{"formula": "bixbyite-structure In₂O₃(111) fluorinated to 3.4 F per nm²", "case": "ligand transfer F* + Al(CH3)3 → CH3* + AlF(CH3)2, which hands CH3 to a top In atom (originally bonded to 3 O and 3 F; already with 2 CH3 in place of as many F; already 2.7 Å from its original site), 1.78 nm² cell", "xc": "ωB97M-V//r²SCAN+rVV10", "remark": "r2SCAN+rVV10 missed its lab check on barriers; a higher saddle may lie on the way; the reagent may bind far more strongly at the surface's O", "forward activation barrier starting from the adsorbed reactant [eV]": 0.87}
{"formula": "bare AlN(10-10)", "case": "etch step SOCl2(g) → Cl (on 1 Al) + SOCl (on 1 Al and 1 N), with the surface's Al-N formed, and Al-N parted (SOCl2 breaking its S-Cl bond), 0.93 nm² cell", "xc": "r²SCAN+rVV10", "remark": "not checked against measurements; crowded by its periodic images; no saddle was found", "activation energy barrier with the start of the path taken as zero [eV]": 0.00}
{"formula": "diamond (111) (H-terminated apart from the reacting site)", "case": "reaction H(g) + F* → HF(g) (abstraction by a radical) at a surface C atom, a neighbouring C bears H, 0.88 nm² cell", "xc": "ωB97M-V//r²SCAN+rVV10 with a CCSD(T) cluster correction", "remark": "r2SCAN+rVV10 missed its lab check on barriers", "surface reaction barrier from the adsorbed reactant, E_act [eV]": 1.13, "E_TS relative to separated reactants [eV]": 1.11, "E_b,rev referenced to the adsorbed products [eV]": 1.95, "overall activation energy, largest rise from any state to a later one, with desorption included [eV]": 1.13}
{"formula": "Br-terminated Si(100)-(2×1), one Br per dimer atom", "case": "etch step (*Si)2SiBr2 + Cl(g) → (*Si)SiBr2Cl + *Si• (Cl• breaking the Si-Si back bond; once the site has reacted with 1 Br2), 1.18 nm² cell", "xc": "RPBE//r²SCAN+rVV10", "remark": "r2SCAN+rVV10 missed its lab check on barriers; includes the strain of a crowded layer; its electronic state is in doubt; one ligand starts as a bridge to another atom; other bonds change too; semilocal DFT tends to lower or remove radicals' barriers", "forward activation barrier starting from the adsorbed reactant [eV]": 0.61, "barrier height for the reverse reaction [eV]": 1.67}
{"formula": "β-Si₃N₄(0001) with a NH₂ coverage of 6.0 nm⁻² and a NH coverage of 6.0 nm⁻²", "case": "etch step (*N)2(*NH)Si(NH2) + HF(g) + MeOH(g) → (*N)2(*NH)SiF + CH3OH(g) + NH3(g) (HF replacing NH2, with MeOH as the proton's relay), 1.50 nm² cell", "xc": "rev-vdW-DF2//r²SCAN+rVV10", "remark": "r2SCAN+rVV10 missed its lab check on barriers; other bonds change too", "forward activation barrier starting from the adsorbed reactant [eV]": 1.20}
{"formula": "amorphous SiO₂ surface bearing 1.4 free OH groups per square nanometer", "case": "etch step (*O)3Si(OH) + HF(g) + H2O(g) → (*O)2SiF(OH) + *OH + H2O(g) (HF breaking the Si-O back bond, with H2O as the proton's relay), at the Si that starts bonded to O at 1.62, O at 1.64, O at 1.64 and O at 1.66 Å, whose 1.66 Å bond breaks, 1.45 nm² cell", "xc": "HSE06-D3(BJ)//r²SCAN+rVV10", "remark": "r2SCAN+rVV10 missed its lab check on barriers; a lower path may exist; one patch of a glass that a learned potential made; one site of one small amorphous model; the saddle covers only part of the step; the surface is metastable, as it has a lower form", "E(TS) − E(adsorbed reactants) [eV]": 0.66, "TS energy relative to isolated reactants [eV]": -0.50, "reverse activation barrier with respect to the adsorbed final state [eV]": 2.25, "overall activation energy (maximum energy rise from any state to any later state, desorption included) [eV]": 0.66}
{"formula": "Ge(100)-(2×1):F with one F per dimer atom", "case": "etch step F2(g) → F (on a further Ge and a further Ge) + F (on the site's neighbour Ge), with the surface's Ge-Ge parted (the first reaction of F2 near the Ge-Ge back bond of (*Ge)2(*GeF)GeF), 1.28 nm² cell", "xc": "HSE06-D3(BJ)//r²SCAN+rVV10", "remark": "r2SCAN+rVV10 missed its lab check on barriers; another bond may react more easily", "E(TS) − E(adsorbed reactants) [eV]": 0.10, "TS energy relative to isolated reactants [eV]": 0.07, "backward barrier [eV]": 4.47, "overall activation barrier ΔE‡ (largest uphill difference between any state and a subsequent one) [eV]": 0.10}
{"formula": "unpassivated Cu(111) surface", "case": "reaction O2 → O* + O* (dissociative adsorption), 0.88 nm² cell", "xc": "rev-vdW-DF2//r²SCAN+rVV10", "remark": "r2SCAN+rVV10 missed its lab check on barriers", "surface reaction barrier from the adsorbed reactant, E_act [eV]": 0.11, "E_TS relative to separated reactants [eV]": -0.81, "reverse activation barrier E_a(rev) [eV]": 2.17}
{"formula": "monoclinic-phase WO₃(001) with no adsorbates", "case": "reaction NH3 → NH2* + H* (dissociative adsorption), 1.08 nm² cell", "xc": "rev-vdW-DF2//r²SCAN+rVV10", "remark": "r2SCAN+rVV10 missed its lab check on barriers; the saddle may be that of another motion", "surface reaction barrier from the adsorbed reactant, E_act [eV]": 1.96, "E_TS relative to separated reactants [eV]": 0.55, "reverse activation barrier E_a(rev) [eV]": 0.04}
{"formula": "otherwise bare InN(10-10)", "case": "reaction H* + H* → H2(g) (recombinative desorption) at two top atoms that face each other across a trough (In-H and N-H), 1.61 nm² cell", "xc": "rev-vdW-DF2//r²SCAN+rVV10", "remark": "r2SCAN+rVV10 missed its lab check on barriers", "activation energy barrier (E_a) [eV]": 1.42, "E_b,rev referenced to the adsorbed products [eV]": 0.07, "overall activation energy, largest rise from any state to a later one, with desorption included [eV]": 1.44}
{"formula": "otherwise bare GaSb(110)", "case": "reaction CH3* + H* → CH4(g) (recombinative desorption) at two top atoms that face each other across a trough (Ga-CH3 and Sb-H), 1.58 nm² cell", "xc": "RPBE//r²SCAN+rVV10", "remark": "r2SCAN+rVV10 missed its lab check on barriers", "activation energy barrier (E_a) [eV]": 1.11, "E_b,rev referenced to the adsorbed products [eV]": 2.17}
{"formula": "α-AlF₃(01-12), six-coordinated site", "case": "ligand transfer F* + AlH(CH3)2 → H* + AlF(CH3)2, which hands H to a top Al atom (originally bonded to 6 F), 1.92 nm² cell", "xc": "rev-vdW-DF2//r²SCAN+rVV10", "remark": "r2SCAN+rVV10 missed its lab check on barriers; a higher saddle may lie on the way; a lower path may exist", "transition-state energy relative to the initial state of the path [eV]": 1.02, "transition state energy with respect to the separated reactants [eV]": -0.51, "reverse barrier height referenced to the adsorbed products [eV]": 2.07, "overall energy barrier, desorption included (largest energy rise from any state to any later state) [eV]": 2.50}
{"formula": "amorphous SiOₓ with x = 1.75 (modelled as Si40O70)", "case": "reaction Si-Si + NH3 → Si-NH2 + H-Si of one molecule with one Si-Si bond, mean over 3 typical bonds", "xc": "r²SCAN on r²SCAN+rVV10 geometries", "remark": "barely checked against measurements; the glass is a bond-switching model; probably about 0.2 eV too low, to judge by coupled cluster on molecules; many such bonds gave no path; at some sites the search may have missed a lower form; at some sites it includes the molecule's move from another atom, where it may react more easily", "ΔE‡ relative to the molecule's lowest minimum beside the bond [eV]": 2.93}
{"formula": "α-Al₂O₃(0001), chlorinated, 5.1 terminal Cl plus 5.1 bridging OH per nm²", "case": "reaction O-H* + Ti(OiPr)4 → O-Ti(OiPr)3* + iPrOH (first ligand exchange), 1.37 nm² cell", "xc": "ωB97M-V//r²SCAN+rVV10", "remark": "r2SCAN+rVV10 missed its lab check on barriers; a higher saddle may lie on the way; a lower path may exist; the saddle covers only a later part of the step", "activation barrier relative to an intermediate [eV]": 3.24, "E_TS relative to separated reactants [eV]": 1.29}
{"formula": "clean ZrN(100) surface", "case": "etch step ClF3(g) → Cl (on 1 Zr) + 3 F (each on 1 Zr) (ClF3 breaking its Cl-F bond), 1.36 nm² cell", "xc": "r²SCAN+rVV10", "remark": "not checked against measurements; no saddle was found", "transition-state energy relative to the initial state of the path [eV]": 0.00}
{"formula": "GaN(10-10) clean surface", "case": "reaction N2H4(g) → NH2* + NH2* (dissociative adsorption; NH2 goes to the Ga atom and NH2 to the N atom) at two bonded surface atoms (bare Ga and bare N), 1.32 nm² cell", "xc": "rev-vdW-DF2//r²SCAN+rVV10", "remark": "r2SCAN+rVV10 missed its lab check on barriers; its electronic state is in doubt", "surface reaction barrier from the adsorbed reactant, E_act [eV]": 2.99, "E_TS relative to separated reactants [eV]": 0.99, "reverse activation barrier E_a(rev) [eV]": 2.83}
{"formula": "Si₀.₅Ge₀.₅(100)-2×1 capped with one F per dimer atom", "case": "etch step F2(g) → F (on a further Ge) + F (on a further Si), with the surface's Si-Ge and Ge-F parted, and Ge-F formed (the first reaction of F2 near the Si-Si back bond of (*Si)SiF3; once the site has reacted with 2 F2), near the site: one Si atom starts bonded to Si at 2.34, Si at 2.36, Si at 2.38, Ge at 2.40 Å, 1.22 nm² cell", "xc": "RPBE//r²SCAN+rVV10", "remark": "r2SCAN+rVV10 missed its lab check on barriers; another bond may react more easily; one random arrangement of the alloy; the saddle may be that of another motion", "forward activation barrier starting from the adsorbed reactant [eV]": 0.14, "transition state energy with respect to the separated reactants [eV]": 0.33, "barrier height for the reverse reaction [eV]": 5.29, "E_a,overall (largest rise from any state to a later one) [eV]": 0.33}
{"formula": "bare HfO₂(-111) in the monoclinic phase", "case": "reaction TiCl4 → TiCl3* + Cl* (dissociative adsorption), 1.31 nm² cell", "xc": "HSE06-D3(BJ)//r²SCAN+rVV10", "remark": "r2SCAN+rVV10 missed its lab check on barriers", "E(TS) − E(adsorbed reactants) [eV]": 0.33, "TS energy relative to isolated reactants [eV]": -3.06, "reverse activation barrier E_a,r [eV]": 0.25}
{"formula": "amorphous InGaZnO₄ with 6.9×10¹⁴ OH/cm²", "case": "reaction O-HfCl3* + H2O → O-HfCl2(OH)* + HCl (co-reactant's ligand exchange; following O-H* + HfCl4 → O-HfCl3* + HCl; the grafted Hf is bonded to one O and one OH of the surface), 1.16 nm² cell", "xc": "ωB97M-V//r²SCAN+rVV10", "remark": "r2SCAN+rVV10 missed its lab check on barriers; a higher saddle may lie on the way; one patch of a glass that a learned potential made; other bonds change too; the reference surface relaxed to a lower form; the saddle may be that of another motion", "surface reaction barrier from the adsorbed reactant, E_act [eV]": 1.30, "E_TS relative to separated reactants [eV]": -0.07, "overall activation energy, largest rise from any state to a later one, with desorption included [eV]": 1.54}
{"formula": "LiF(100) surface", "case": "ligand transfer F* + GaCl3 → Cl* + GaFCl2, which hands Cl to a top Li atom (originally bonded to 5 F), 1.18 nm² cell", "xc": "ωB97M-V//r²SCAN+rVV10", "remark": "r2SCAN+rVV10 missed its lab check on barriers; no saddle was found; the product has a lower form", "forward activation barrier starting from the adsorbed reactant [eV]": 3.56}
{"formula": "CaMgSi₂O₆ in the amorphous state", "case": "reaction Si-O + NH3 → Si-NH2 + H-O of one molecule with one Si-O bond, at one 1.62 Å bond picked for a low transition state, with the attacked Si bonded to 4 O, and the leaving O to 1 Si, 2 Mg and 1 Ca at angles of 77°, 96° and 147° to the bond", "xc": "PBE0-D3(BJ) on r²SCAN+rVV10 geometries", "remark": "barely checked against measurements; a learned potential made the glass; other bonds change too; probably about 0.2 eV too low, to judge by coupled cluster on molecules; the search is unsure in glasses with a metal; the highest of 3 saddles; includes the molecule's move from another atom, where it may react more easily; the attacked bond doesn't fully break", "ΔE‡ relative to the molecule's lowest minimum beside the bond [eV]": 1.55}
{"formula": "HfF₄ (amorphous)", "case": "ligand transfer F* + HCOOH → HCOO* + HF, which hands HCOO to a top Hf atom (originally bonded to 6 F), 1.39 nm² cell", "xc": "HSE06-D3(BJ)//r²SCAN+rVV10", "remark": "r2SCAN+rVV10 missed its lab check on barriers; a lower path may exist; one site of one small amorphous model", "forward activation barrier starting from the adsorbed reactant [eV]": 1.92, "transition state energy with respect to the separated reactants [eV]": 0.42, "reverse barrier height referenced to the adsorbed products [eV]": 0.94}
{"formula": "adsorbate-free TiN(111) ending in a top layer of Ti", "case": "etch step CCl4(g) → CCl (on 3 Ti) + 3 Cl (each on 3 Ti) (CCl4 breaking its C-Cl bond), 0.93 nm² cell", "xc": "r²SCAN+rVV10", "remark": "not checked against measurements; no saddle was found; r2SCAN+rVV10's magnetism here may be an artefact", "transition-state energy relative to the initial state of the path [eV]": 0.00}
{"formula": "amorphous Si₂N₂O surface bearing 1.7 NH₂ groups, 3.4 OH groups and 3.4 NH groups per square nanometer", "case": "etch step (*NH)(*O)Si(OH)2 + H2O(g) + H2O(g) → (*O)Si(OH)3 + *NH2 + H2O(g) (H2O breaking the Si-N back bond, with a second H2O as the proton's relay; once the site has reacted with 1 H2O), at the Si that starts bonded to O at 1.62, O at 1.63, O at 1.66 and N at 1.71 Å, whose 1.71 Å bond breaks, 1.18 nm² cell", "xc": "r²SCAN+rVV10", "remark": "this method missed its lab check on barriers; a higher saddle may lie on the way; its edge-sharing tetrahedra may be unusually reactive; one patch of a glass that a learned potential made; one site of one small amorphous model; the surface is metastable, as it has a lower form", "E(TS) − E(adsorbed reactants) [eV]": 2.11, "TS energy relative to isolated reactants [eV]": 0.52, "reverse activation barrier with respect to the adsorbed final state [eV]": 0.47, "overall activation energy (maximum energy rise from any state to any later state, desorption included) [eV]": 2.27}
{"formula": "otherwise H-covered 3C-SiC(001)-2×1", "case": "reaction Cl* + H* → HCl(g) (recombinative desorption) at the two atoms of one dimer (Si-Cl and Si-H), 1.52 nm² cell", "xc": "RPBE//r²SCAN+rVV10", "remark": "r2SCAN+rVV10 missed its lab check on barriers; no saddle was found", "activation energy barrier (E_a) [eV]": 3.16}
{"formula": "(001) face of fluorinated anatase TiO₂ with a terminal F coverage of 4.7 per nm²", "case": "etch step HF(g) → F (on 1 Ti) + H (on 1 O), with the surface's Ti-F formed (HF splitting its H-F bond, starting over Ti and O), 1.28 nm² cell", "xc": "RPBE//r²SCAN+rVV10", "remark": "not checked against measurements", "forward activation barrier starting from the adsorbed reactant [eV]": 0.29, "transition state energy with respect to the separated reactants [eV]": 0.38, "barrier height for the reverse reaction [eV]": 0.45, "E_a,overall (largest rise from any state to a later one) [eV]": 0.38}
{"formula": "MoS₂ monolayer", "case": "etch step O3(g) → O (on 1 S) + O2 (near the surface, with no covalent bond to it) (O3 breaking its O-O bond), 1.40 nm² cell", "xc": "HSE06-D3(BJ)//r²SCAN+rVV10", "remark": "not checked against measurements; a spin crossing wasn't calculated; its electronic state is in doubt", "forward activation barrier starting from the adsorbed reactant [eV]": 0.86, "barrier height for the reverse reaction [eV]": 3.20, "E_a,overall (largest rise from any state to a later one) [eV]": 0.86}
{"formula": "InF₃(01-12) surface", "case": "ligand transfer F* + SiCl3(CH3) → Cl* + SiFCl2(CH3), which hands Cl to a top In atom (originally bonded to 6 F), 1.17 nm² cell", "xc": "rev-vdW-DF2//r²SCAN+rVV10", "remark": "r2SCAN+rVV10 missed its lab check on barriers", "forward activation barrier starting from the adsorbed reactant [eV]": 0.31, "transition state energy with respect to the separated reactants [eV]": -0.10, "reverse barrier height referenced to the adsorbed products [eV]": 0.90}
{"formula": "bare wurtzite ZnO(10-10)", "case": "reaction BCl3 → BCl2* + Cl* (dissociative adsorption), 1.34 nm² cell", "xc": "r²SCAN+rVV10", "remark": "this method missed its lab check on barriers", "E(TS) − E(adsorbed reactants) [eV]": 0.03, "TS energy relative to isolated reactants [eV]": -2.59, "reverse activation barrier E_a,r [eV]": 0.42}
{"formula": "amorphous Hf2Si2O5N2", "case": "reaction Si-N + HCl → Si-Cl + H-N of one molecule with one Si-N bond, at one 1.72 Å bond picked as typical, with the attacked Si bonded to 2 O and 2 N, and the leaving N to 3 Si at angles of 109° and 128° to the bond", "xc": "r²SCAN on r²SCAN+rVV10 geometries", "remark": "barely checked against measurements; a learned potential made the glass; other bonds change too; probably about 0.2 eV too low, to judge by coupled cluster on molecules; the search is unsure in glasses with a metal; includes the molecule's move from another atom, where it may react more easily; the attacked bond doesn't fully break", "ΔE‡ relative to the molecule's lowest minimum beside the bond [eV]": 0.19}